1. TiN(111), with a full layer of O in the places of the next N, and H on one O in three, tetraisopropoxohafnium adsorbed, 1.62 nm² cell: r²SCAN+rVV10 d_min(Hf_molecule–O_surface) 2.18 Å, d_min(O_molecule–H_surface) 1.39 Å, maximum Hf-O bond elongation upon adsorption 5 %, net molecular charge in the adsorbed state (Bader partitioning) 0.14 e